Calculated properties

Task: estimate the r2SCAN meta-GGA result for CdBe4Te5 in I-4 (carriers: holes, per-atom: 0.05).
Answer: superconducting T_c at 0.05 holes/atom (r2SCAN) 0.2 K, anisotropic T_c at a doping of 0.05 holes per atom (r2SCAN) 0.2 K, electron-phonon coupling strength calculated with r2SCAN at a hole concentration of 0.05 per atom 0.327 and Allen–Dynes log-average phonon frequency (0.05 holes/atom, r2SCAN) 20.7 meV

Task: estimate the r2SCAN meta-GGA result for sphalerite ZnTe (carriers: holes, per-atom: 0.05).
Answer: superconducting T_c at 0.05 holes/atom (r2SCAN) 0.0 K, anisotropic T_c at a doping of 0.05 holes per atom (r2SCAN) 0.0 K, electron-phonon coupling strength calculated with r2SCAN at a hole concentration of 0.05 per atom 0.195 and Allen–Dynes log-average phonon frequency (0.05 holes/atom, r2SCAN) 8.6 meV